Simulation summary

## GaInSeTe (#123)
r2SCAN results
DOS near E_F (about ±0.2 eV): 0.315 states/eV per atom
mean Fermi speed: 9.470 10⁵ m/s

## delta-WN (#187), +3% biaxial (0001) strain at constant perpendicular cell length
LDA results
remark: doubtful: the k-mesh, or the interpolation on it, may be too coarse
DOS near E_F (about ±0.2 eV): 0.525 states/eV per atom

## PdK2F4 (#139)
PBEsol results
DOS near E_F (about ±0.2 eV): 0.241 states/eV per atom

## ordered Hf0.2Zr0.8N (#71), under an applied pressure of 4 GPa
PBE results
DOS near E_F (about ±0.2 eV): 0.309 states/eV per atom